Simulation summary

Task: estimate the r2SCAN result for monoclinic Li₂CeS₃ (C2/m).
Answer: valence-band separation Ev1 − Ev2 0.00 eV

Task: estimate the r2SCAN result for orthorhombic Fe₂RhPt₅ (Pbam).
Answer: total magnetic moment per atom 1.21 Bohr magnetons per atom

Task: estimate the r2SCAN result for orthorhombic Mg₈RuAg₂ (Immm).
Answer: hyperbolic bandwidth 0.00 eV and ⟨ε2^inter⟩ (800–2500 nm) 40

Q: What does r2SCAN give for orthorhombic Sc₂ZrO (Cmmm)?
A: The N_3d(EF) of Sc in states/(eV·Sc atom) is 0.85, the N_4d(EF) of Zr in states/(eV·Zr atom) is 0.91 and the N_2p(EF) of O in states/(eV·O atom) is 0.046.

Task: estimate the r2SCAN result for tetragonal FeRhPt₆ (P4/mmm).
Answer: ⟨ε2^inter⟩ (800–2500 nm) 61

Q: What does r2SCAN give for tetragonal LaSc₄Cu₅ (P4/mmm)?
A: The reflectance at 450 nm is 39 %, the reflectance at 550 nm is 40 %, the reflectance at 633 nm is 52 % and the reflectance at 650 nm is 54 %.

Q: What does r2SCAN+U give for monoclinic Ba₂Co₂ClF₇ (P2₁/m)?
A: The elastic stiffness C46 is -3.8 GPa.

Q: What does r2SCAN give for cubic Ti₃PtAl₂C (Fd-3m)?
A: The small-sphere absorption in water over the 400–700 nm range is 16 μm²/μm³ and the small-sphere absorption in water over the 700–1350 nm range is 5.4 μm²/μm³.

Task: estimate the r2SCAN result for tetragonal Cu₃CoS₄ (I-42m).
Answer: number of electrons in occupied 3d states per Cu atom 9.5, barycentre of the filled part of the Cu 3d band referenced to the Fermi energy -2.62 eV, number of electrons in occupied 3d states per Co atom 7.5, barycentre of the filled part of the Co 3d band referenced to the Fermi energy -2.60 eV, number of electrons in occupied 3p states per S atom 4.8 and barycentre of the filled part of the S 3p band referenced to the Fermi energy -3.75 eV

Task: estimate the r2SCAN+rVV10 result for the 121Sb Mössbauer effect in tetragonal HgGeSb₂ (I-42d).
Answer: isomer shift at Sb nuclei (InSb standard) -0.50 mm/s, eQV_zz(Sb) 9.01 mm/s, electric field gradient (EFG) Vzz at antimony nuclei -20.6 ×10²¹ V/m² and quadrupole asymmetry parameter for antimony 0.72

Q: What does r2SCAN give for Mg4RhIn3 (P4/mmm)?
A: The reflectance dip wavelength is 520 nm and the reflectance R(λ_dip) is 68 %.

Task: estimate the r2SCAN result for orthorhombic Pt₄Ag (Immm).
Answer: ΔEf 0.02 eV atom⁻¹

Task: estimate the r2SCAN+rVV10 result for BiIn2S4 (P4/nnc).
Answer: number of electrons in occupied 6s states per Bi atom 1.9, Bi 6s-band center vs. VBM (occupied states) -9.65 eV, number of electrons in occupied 6p states per Bi atom 2.4, number of electrons in occupied 5s states per In atom 0.9, In 5s-band center vs. VBM (occupied states) -6.12 eV and number of electrons in occupied 5p states per In atom 1.5

Task: estimate the r2SCAN result for PdPt4Zn (P-1).
Answer: calculated VBM–CBM gap 0.00 eV

Task: estimate the r2SCAN+rVV10 result for monoclinic TaOBr₂ (C2/m).
Answer: volume 22.6 A^3/atom

Q: What does r2SCAN+U give for tetragonal Ba₂LuCu₃O₆ (P4/mmm)?
A: The electric field gradient (EFG) Vzz at barium nuclei is 14.4 ×10²¹ V/m², the quadrupole asymmetry parameter for barium is 0.00, the magnitude of the Ba quadrupole coupling constant is 82.0 MHz, the highest-frequency Ba NQR line is 41.0 MHz, the electric field gradient (EFG) Vzz at lutetium nuclei is -1.96 ×10²¹ V/m² and the quadrupole asymmetry parameter for lutetium is 0.00.

Task: estimate the r2SCAN result for tetragonal MnFeRu₂ (P4/mmm).
Answer: largest local spin moment inside an integration sphere 3.44 Bohr magnetons

Task: estimate the r2SCAN+rVV10 shifted to the HSE06 gap result for GaSiTe (R-3m).
Answer: n(E ⊥ c) at 589 nm 3.53 and c-axis refractive index at 589 nm 3.52

Task: estimate the r2SCAN+U result for rhombohedral MgMnGa₂O₆ (R3).
Answer: separation of the two highest valence bands in the VBM spin channel 0.02 eV

Task: estimate the r2SCAN result for tetragonal Ta₅Nb₄Ir (P4/mmm).
Answer: unscreened intraband plasma energy 6.07 eV, lowest of the three principal unscreened plasma energies 4.37 eV, lowest-energy plasmon 21.92 eV, plasmonic quality factor −ε1/ε2 at 633 nm 0.55, solar absorptance αs (opaque) 32 % and T_lum (film thickness 10 nm) 26 %

Q: What does r2SCAN give for trigonal CaMgPt₂Si₂ (P-3m1)?
A: The hyperbolic bandwidth is 0.73 eV and the ⟨ε2^inter⟩ (800–2500 nm) is 18.

Task: estimate the r2SCAN result for CeNpS3 (Pnma).
Answer: hull distance 5 meV/atom, cohesive energy 5.74 eV atom⁻¹ and density ρ 6.60 g/cm3

Q: What does r2SCAN+U+rVV10 shifted to the HSE06 gap give for Ni(UO2)2(AsO4)2·12H2O (P-1)?
A: The index of refraction at 18° to the a-axis for a wavelength of 589 nm is 1.59, the principal refractive index at 589 nm (17° from b) is 1.59 and the n(589 nm) nearly ⊥ ab is 1.67.

Q: What does r2SCAN give for orthorhombic ZrNiAs (Pnma)?
A: The number of electrons in occupied 4p states per As atom is 3.8 and the barycentre of the filled part of the As 4p band referenced to the Fermi energy is -4.89 eV.